Computed values

Crystal, Space group, System, Method, Remark, Result
Nb2TaN3, Pmn21, "substitutional S on the N site (S_N) (next to 5 Nb and 1 Ta), S doping level: 8.33%", DFT (PBE), -, density of states within about 0.4 eV of the Fermi level 0.122 states/eV per atom
WTaS4, P-6m2, "substitutional Cl on the S site (Cl_S) (next to 3 Ta), 1/16 substitution", vdW-DF, -, density of states within about 0.4 eV of the Fermi level 0.249 states/eV per atom
Bi2Pt, P31m, "substitutional In on the Bi site (In_Bi) (site 2 of 3), 1/18 substitution", DFT (PBEsol), -, density of states within about 0.4 eV of the Fermi level 0.417 states/eV per atom
WNbSSe3, Pmm2, "neutral W-on-S antisite (W_S), simulation box of 24 atoms", DFT (PBE), "doubtful: the cells may differ in a second way, such as a distortion that only some of them made, so their differences needn't come from the stated change", density of states within about 0.4 eV of the Fermi level 0.371 states/eV per atom
InGa2Bi3, P3m1, -, DFT (PBE), -, density of states within about 0.4 eV of the Fermi level 0.167 states/eV per atom
Si2GeSn, R3m, -, DFT-LDA, -, density of states within about 0.4 eV of the Fermi level 0.097 states/eV per atom
CoVZrSi2, I-4m2, -, r2SCAN meta-GGA, -, density of states within about 0.4 eV of the Fermi level 0.534 states/eV per atom; spin polarisation near the Fermi level 32.42 %; largest spin moment on one atom 1.207 μB
GaHf2Sb3, P-4m2, "substitutional Ge on the Ga site (Ge_Ga), 1/4 substitution", DFT (PBEsol), -, density of states within about 0.4 eV of the Fermi level 0.354 states/eV per atom
NiSi, Pmmn, "substitutional Pt on the Ni site (Pt_Ni), 1/16 substitution", DFT-LDA, -, density of states within about 0.4 eV of the Fermi level 0.276 states/eV per atom
TaMoSe4, P-6m2, -, DFT (PBE), -, density of states within about 0.4 eV of the Fermi level 0.365 states/eV per atom
Ni2B, I4/mcm, "substitutional Ga on the B site (Ga_B), Ga doping level: 25%", r2SCAN meta-GGA, -, density of states within about 0.4 eV of the Fermi level 0.671 states/eV per atom
ReMoS2Se2, P1, "substitutional N on the S site (N_S) (site 4 of 4), 1/8 substitution", PBE+D3(BJ), -, density of states within about 0.4 eV of the Fermi level 0.351 states/eV per atom
Al2Ru4NbTi, R-3m, "neutral B in an interstitial position (B_i), simulation box of 32 atoms", r2SCAN meta-GGA, -, density of states within about 0.4 eV of the Fermi level 0.185 states/eV per atom
Al2CuNi, P4/mmm, "neutral Al vacancy (V_Al), simulation box of 32 atoms", DFT (PBE), -, density of states within about 0.4 eV of the Fermi level 0.302 states/eV per atom
SnGe7, R3m, "neutral Sn-on-Ge antisite (site 6 of 7), 32-atom cell", DFT (PBE), -, density of states within about 0.4 eV of the Fermi level 0.070 states/eV per atom
NiFeAs4, R-3m, -, DFT (PBEsol), -, density of states within about 0.4 eV of the Fermi level 0.578 states/eV per atom
Mo2Nb, P-3m1, "substitutional Ta on the Nb site (Ta_Nb), 1/9 substitution", DFT (PBEsol), -, density of states within about 0.4 eV of the Fermi level 0.895 states/eV per atom
MnGa4, Im-3m, "neutral Ga-on-Mn antisite, 30-atom cell", TPSS, -, density of states within about 0.4 eV of the Fermi level 0.407 states/eV per atom; spin polarisation near the Fermi level 6.00 %; net spin moment of the cell 1.93 μB; largest spin moment on one atom 1.347 μB
Hf5C4N, R-3m, -, r2SCAN meta-GGA, -, density of states within about 0.4 eV of the Fermi level 0.136 states/eV per atom
Nb3S4, P63/m, -, DFT-LDA, -, density of states within about 0.4 eV of the Fermi level 0.450 states/eV per atom
Ni2HfSi2, I4/mmm, "substitutional Sb on the Si site (Sb_Si), 1/10 substitution", DFT-LDA, -, density of states within about 0.4 eV of the Fermi level 0.492 states/eV per atom
AuSb2GaTe5, P3m1, "neutral Au vacancy (V_Au), simulation box of 36 atoms", r2SCAN+rVV10, -, density of states within about 0.4 eV of the Fermi level 0.389 states/eV per atom
Mo3Nb3C5N, P31m, -, DFT-LDA, doubtful: the result may owe much to the strain of another method's geometry, density of states within about 0.4 eV of the Fermi level 0.484 states/eV per atom
MoW5NbTa, R3m, "neutral W-on-Ta antisite (W_Ta), simulation box of 32 atoms", r2SCAN meta-GGA, -, density of states within about 0.4 eV of the Fermi level 0.396 states/eV per atom